According to RPBE//rev-vdW-DF2, the reaction Rh(MeCp)(chd)* → Rh(MeCp)* + chd* on Rh(111) precovered with 1.3 (MeCp) per nm² (1.57 nm² cell, chd: 1,3-cyclohexadiene) (remark: the barrier may be too high, as the path starts above the reactants' lowest state; the saddle is mainly another motion than the bond's breaking) has an E<sub>TS</sub> − E(gas-phase reactant) of 2.51 eV.
At the RPBE//rev-vdW-DF2 level, the reaction HCOOH* → CHOH* + O* on Ir(211) precovered with 1.6 (Cp) per nm² (1.82 nm² cell) (remark: any barrier to entering the layer is left out) shows an E<sub>TS</sub> − E(gas-phase reactant) of 0.34 eV.
At the RPBE//rev-vdW-DF2 level, the surface reaction Mo(C<sub>6</sub>H<sub>6</sub>)<sub>2</sub>* → Mo(cyclo[CCHCHCHCHCH])(C<sub>6</sub>H<sub>6</sub>)* + H* on Mo(321) with a preadsorbed NH coverage of 10.8 per nm² (1.67 nm² of surface per periodic cell) shows an E<sub>TS</sub> − E(gas-phase reactant) of 1.43 eV.
At the RPBE//rev-vdW-DF2 level, the reaction Ru(Me-amd)2(CO)2* → Ru(CH3NC(CH3)NCH2)(Me-amd)(CO)2* + H* on Ru(0001) precovered with 7.5 O per nm² (1.59 nm² cell, Me-amd: N,N'-dimethylacetamidinate) shows an E<sub>TS</sub> − E(gas-phase reactant) of 1.42 eV.